According to DFT-PBE, Ba4Cu2O3S3 (Cm) (remark: doubtful: the gap is so narrow that the bands may be inverted) has a hole effective mass m_h* harmonically averaged over directions of 0.240 m0.

According to DFT (LDA), KScAg4O4 (I-4m2) (pressurized to 20 GPa) (remark: doubtful) has a hole effective mass m_h* harmonically averaged over directions of 1.433 m0.

According to DFT-r2SCAN, PbGe3S4 (Pm) has a hole effective mass m_h* harmonically averaged over directions of 1.205 m0.

According to DFT-PBE, Ta2O5 (Cmmm) (-1% biaxial strain in the (100) plane) has a hole effective mass m_h* harmonically averaged over directions of 2.181 m0, an E(ε) − E(0) of 4.563 meV per atom and an average of the two in-plane principal stresses (tension taken as positive) of -4.961 GPa.

According to PBE+D3(BJ), Mo2TeS3 (Cm) (+2% strain applied along the [001] axis) has a hole effective mass m_h* harmonically averaged over directions of 0.879 m0, an E(ε) − E(0) of 3.971 meV per atom and a uniaxial stress (tension positive) of 3.459 GPa.

According to DFT-PBE, half-Heusler HfPdSn (F-43m) has a hole effective mass m_h* harmonically averaged over directions of 0.506 m0.

According to DFT-PBE, Zn3InGaO6 (R3m) (+3.6% equibiaxial strain in (0001)) has a hole effective mass m_h* harmonically averaged over directions of 1.034 m0.

According to DFT (LDA), Sr2MnO4 (I4/mmm) (+3.38% shear deformation between [100] and [001]) (remark: doubtful) has a hole effective mass m_h* harmonically averaged over directions of 2.909 m0.

According to DFT-r2SCAN, Pb2NiWO6 (Fm-3m) (remark: doubtful) has a hole effective mass m_h* harmonically averaged over directions of 0.712 m0.

According to PBE+D2, TiSiC2 (P3m1) ((0001) in-plane biaxial strain of +1.5%, no out-of-plane cell relaxation) has a hole effective mass m_h* harmonically averaged over directions of 0.420 m0, an E(ε) − E(0) of 7.182 meV per atom and an average of the two in-plane principal stresses (tension taken as positive) of 6.666 GPa.

According to DFT-r2SCAN, Cd3Mg4O7 (Imm2) (under uniaxial strain of +1% in the [010] direction, other dimensions fixed) has a hole effective mass m_h* harmonically averaged over directions of 1.507 m0, an E(ε) − E(0) of 0.668 meV per atom and a uniaxial stress (tension positive) of 1.850 GPa.

According to DFT-r2SCAN, Zn2HfSnO6 (R3) ((10-10) in-plane biaxial strain of +1.6%, no out-of-plane cell relaxation) (remark: doubtful) has a hole effective mass m_h* harmonically averaged over directions of 1.988 m0.

At the PBEsol+D3(BJ) level, beta-Si3N4 (-1% strain applied along the [1-100] axis) shows a hole effective mass m_h* harmonically averaged over directions of 0.991 m0, an E(ε) − E(0) of 1.043 meV per atom and a uniaxial stress (tension positive) of -3.059 GPa.

According to DFT-PBEsol, NaLiNb2O6 (R3) (+0.75% shear deformation between [0001] and [11-20]) has a hole effective mass m_h* harmonically averaged over directions of 2.646 m0, an E(ε) − E(0) of 0.093 meV per atom and a shear stress τ of 0.344 GPa.

According to GLLB-SC, B2NP (P-6m2) (pressurized to 1 GPa) has a hole effective mass m_h* harmonically averaged over directions of 0.100 m0.

At the PBEsol+D3(BJ) level, Al2PAs (Pmn21) (remark: doubtful) shows a hole effective mass m_h* harmonically averaged over directions of 0.440 m0.